We ran r2SCAN+rVV10 on the etch step (*O)2SiF2 + HCOOH(g) → (*O)SiF2(OCHO) + *OH (HCOOH breaking the Si-O back bond; once the site has reacted with 1 HF) on (101)-oriented α-cristobalite SiO2 with 4.9 single surface silanol groups per square nanometer (in-plane cell area of 1.63 nm²) and found that its HOMO level of the slab before the etch step (E_vac = 0) is -8.20 eV, its vacuum-aligned LUMO level of the starting slab is -1.59 eV and its change Δp in the outward component of the cell's electric dipole moment from the starting surface to the final state with products adsorbed is 0.35 e Å.

When the etch step (*N)3SiF + HF(g) + NH3(g) → (*N)2SiF2 + *NH + NH3(g) (HF breaking the Si-N back bond, with NH3 as the proton's relay) on a-Si3N4 with 4.3 NH2/nm² and 4.3 NH/nm² (Si site with initial bond lengths Si-F 1.61 Å and Si-N 1.74, 1.74, 1.75 Å, breaking the 1.74 Å bond, 1.16 nm² cell) is calculated with r2SCAN+rVV10 (remark: one patch of a glass that a learned potential made; one site of one small amorphous model; the surface is metastable, as it has a lower form), the HOMO level of the slab before the etch step (E_vac = 0) is -4.72 eV and the vacuum-aligned LUMO level of the starting slab is -0.86 eV.

When the etch step (*Si)3Si• + CF4(g) → (*Si)3SiF + CF3(g) (the dangling bond taking F from CF4) on Si(111):H (1 H per top Si) (in-plane cell area of 1.15 nm²) is calculated with r2SCAN+rVV10 (remark: its k-points omit Γ, so the gap may be too wide), the HOMO level of the slab before the etch step (E_vac = 0) is -5.06 eV, the vacuum-aligned LUMO level of the starting slab is -3.96 eV and the highest occupied eigenvalue of the reacted slab, referenced to the vacuum level, with no gas-phase products present is -5.25 eV.